First-principles data

Q: What does r2SCAN give for PdNb4S8 in P63/mmc, No. 194?
A: The plasma energy is 1.99 eV, the Fermi-surface rms average of v_F is 2.05 ×10⁵ m/s, the ρ·λ is 26.7 ×10⁻¹⁶ Ω m², the minimum plasma energy ħω_p is 1.90 eV, the maximum plasma frequency is 2.14 eV and the best-axis ρλ is 23.3 ×10⁻¹⁶ Ω m².

Q: What does r2SCAN give for Ti4Ir2O in Fd-3m, No. 227?
A: The plasma energy is 1.92 eV, the Fermi-surface rms average of v_F is 1.57 ×10⁵ m/s, the ρ·λ is 24.6 ×10⁻¹⁶ Ω m² and the transport spin polarization is 10 %.

Q: What does r2SCAN give for Ni13Ir3 in Amm2, No. 38?
A: The plasma energy is 3.83 eV, the Fermi-surface rms average of v_F is 2.36 ×10⁵ m/s, the ρ·λ is 9.55 ×10⁻¹⁶ Ω m², the minimum plasma energy ħω_p is 3.55 eV, the maximum plasma frequency is 4.13 eV and the best-axis ρλ is 8.51 ×10⁻¹⁶ Ω m².

Q: What does r2SCAN give for ScNb4Mn5 in P4/mmm, No. 123?
A: The plasma energy is 3.72 eV, the Fermi-surface rms average of v_F is 3.46 ×10⁵ m/s, the ρ·λ is 14.1 ×10⁻¹⁶ Ω m², the minimum plasma energy ħω_p is 1.98 eV, the maximum plasma frequency is 4.33 eV and the best-axis ρλ is 10.6 ×10⁻¹⁶ Ω m².

Q: What does r2SCAN give for Ho8Rh5C12 in C2/m, No. 12?
A: The plasma energy is 2.30 eV, the Fermi-surface rms average of v_F is 3.99 ×10⁵ m/s, the ρ·λ is 39.3 ×10⁻¹⁶ Ω m², the minimum plasma energy ħω_p is 1.64 eV, the maximum plasma frequency is 2.81 eV and the best-axis ρλ is 27.5 ×10⁻¹⁶ Ω m².

Task: estimate the r2SCAN result for La2Ni3Si5 in Ibam, No. 72.
Answer: plasma energy 3.19 eV, Fermi-surface rms average of v_F 4.58 ×10⁵ m/s, ρ·λ 24.0 ×10⁻¹⁶ Ω m², minimum plasma energy ħω_p 2.40 eV, maximum plasma frequency 3.63 eV and best-axis ρλ 19.1 ×10⁻¹⁶ Ω m²

Task: estimate the r2SCAN result for MgHfIrGa in F-43m, No. 216.
Answer: plasma energy 3.68 eV, Fermi-surface rms average of v_F 4.45 ×10⁵ m/s and ρ·λ 16.8 ×10⁻¹⁶ Ω m²

Q: What does r2SCAN give for Ba3In2Sn7 in R-3m, No. 166?
A: The plasma energy is 3.20 eV, the Fermi-surface rms average of v_F is 5.29 ×10⁵ m/s, the ρ·λ is 28.2 ×10⁻¹⁶ Ω m², the minimum plasma energy ħω_p is 3.13 eV, the maximum plasma frequency is 3.32 eV and the best-axis ρλ is 28.0 ×10⁻¹⁶ Ω m².

Task: estimate the r2SCAN result for ZnAl6 in Cmcm, No. 63.
Answer: plasma energy 8.17 eV, Fermi-surface rms average of v_F 10.9 ×10⁵ m/s, ρ·λ 8.66 ×10⁻¹⁶ Ω m², minimum plasma energy ħω_p 7.26 eV, maximum plasma frequency 8.84 eV and best-axis ρλ 7.71 ×10⁻¹⁶ Ω m²

Q: What does r2SCAN give for W2RuIr5 in Amm2, No. 38?
A: The plasma energy is 4.89 eV, the Fermi-surface rms average of v_F is 5.41 ×10⁵ m/s, the ρ·λ is 11.8 ×10⁻¹⁶ Ω m², the minimum plasma energy ħω_p is 4.66 eV, the maximum plasma frequency is 5.30 eV and the best-axis ρλ is 10.1 ×10⁻¹⁶ Ω m².

Q: What does r2SCAN give for YRh2Sn in P4/mmm, No. 123?
A: The plasma energy is 3.96 eV, the Fermi-surface rms average of v_F is 4.56 ×10⁵ m/s, the ρ·λ is 16.4 ×10⁻¹⁶ Ω m², the minimum plasma energy ħω_p is 2.90 eV, the maximum plasma frequency is 5.50 eV and the best-axis ρλ is 9.07 ×10⁻¹⁶ Ω m².

Q: What does r2SCAN give for Sc2PtSn2 in C2/m, No. 12?
A: The plasma energy is 2.60 eV, the Fermi-surface rms average of v_F is 2.87 ×10⁵ m/s, the ρ·λ is 23.6 ×10⁻¹⁶ Ω m², the minimum plasma energy ħω_p is 2.27 eV, the maximum plasma frequency is 2.84 eV and the best-axis ρλ is 18.9 ×10⁻¹⁶ Ω m².

Task: estimate the r2SCAN result for Ni5SnGe in P4/mmm, No. 123.
Answer: plasma energy 2.87 eV, Fermi-surface rms average of v_F 4.59 ×10⁵ m/s, ρ·λ 28.7 ×10⁻¹⁶ Ω m², minimum plasma energy ħω_p 2.75 eV, maximum plasma frequency 3.09 eV and best-axis ρλ 25.4 ×10⁻¹⁶ Ω m²

Q: What does r2SCAN+rVV10 give for La3C2Br3 in C2221, No. 20?
A: The plasma energy is 0.41 eV, the Fermi-surface rms average of v_F is 1.28 ×10⁵ m/s, the ρ·λ is 446 ×10⁻¹⁶ Ω m², the minimum plasma energy ħω_p is 0.33 eV, the maximum plasma frequency is 0.48 eV and the best-axis ρλ is 328 ×10⁻¹⁶ Ω m².

Task: estimate the r2SCAN result for dinickel boride (Ni2B) in I4/mcm, No. 140.
Answer: plasma energy 5.08 eV, Fermi-surface rms average of v_F 3.85 ×10⁵ m/s, ρ·λ 7.77 ×10⁻¹⁶ Ω m², minimum plasma energy ħω_p 4.69 eV, maximum plasma frequency 5.79 eV and best-axis ρλ 5.82 ×10⁻¹⁶ Ω m²

Q: What does r2SCAN give for Zr2PdH2 in I4/mmm, No. 139?
A: The plasma energy is 4.82 eV, the Fermi-surface rms average of v_F is 4.16 ×10⁵ m/s, the ρ·λ is 9.48 ×10⁻¹⁶ Ω m², the minimum plasma energy ħω_p is 4.74 eV, the maximum plasma frequency is 4.85 eV and the best-axis ρλ is 9.42 ×10⁻¹⁶ Ω m².